DFT-r2SCAN run on O vacancy close to the Ge(001)/GeO2 interface, distance to interface 2 = 0.1 Å, in a-GeO2, Ge coordination number 2 (remark: one site in one model; one charge is only metastable; the same calculation in HSE06 missed its lab check) finished: thermodynamic transition level ε(0/-1) relative to the Ge valence band maximum = 1.53 eV, thermodynamic transition level ε(0/-2) relative to the Ge valence band maximum = 0.96 eV, thermodynamic transition level ε(-1/-2) relative to the Ge valence band maximum = 0.39 eV